Computed values

compound, space group, system, theory, remark, result, observed
In2Ga2AlAs5, Cm, "Sn substituting for In (site 1 of 2), 1 in 6", PBEsol, -, lattice constant a 7.196 Å; lattice parameter b 4.149 Å; c-axis lattice parameter 17.03 Å; ⟨d⟩ from the doped site to its 4 NNs 2.621 Å; atomic volume change ΔΩ/Ω0 0.831 %, -
TaWS4, P-6m2, -, PBE+D3(BJ), -, lattice constant a 3.228 Å; c-axis lattice parameter 12.03 Å, -
rutile FeF2, P42/mnm, -, PBEsol, -, lattice constant a 4.650 Å; c-axis lattice parameter 3.321 Å, "a = 4.697, c = 3.309 Å (rutile)"
Ti₂CN, "R-3m, rhombohedral", "Pb-for-Ti substitution (Pb_Ti) (next to 6 C), 6.25% Pb doping", PBEsol, -, lattice constant a 3.034 Å; c-axis lattice parameter 29.84 Å; ⟨d⟩ from the doped site to its 6 NNs 2.281 Å; atomic volume change ΔΩ/Ω0 3.155 %, -
ordered Ga₀.₅Al₁.₅O₃, "R3, rhombohedral", "Sn-for-Al substitution (Sn_Al) (site 1 of 3), 1 of 12 replaced", PBEsol, -, lattice constant a 4.908 Å; c-axis lattice parameter 13.22 Å; ⟨d⟩ from the doped site to its 6 NNs 2.156 Å; atomic volume change ΔΩ/Ω0 3.984 %, -
VPtNi, "C2/c, monoclinic", -, PBEsol, -, lattice constant a 4.509 Å; lattice parameter b 7.880 Å; c-axis lattice parameter 4.556 Å; ρ 13.33 g/cc; average nearest-neighbor distance 2.581 Å; lattice parameter β (conventional cell) 110.3 degrees, -
ScInF₆, "R-3, rhombohedral", -, PBEsol, doubtful, lattice constant a 5.631 Å, -
Al₃P₂As, "Imm2, orthorhombic", -, PBE, -, lattice constant a 3.949 Å; lattice parameter b 11.85 Å; c-axis lattice parameter 5.583 Å; ρ 2.770 g/cc; average nearest-neighbor distance 2.400 Å; shortest interatomic distance d_min 2.388 Å, -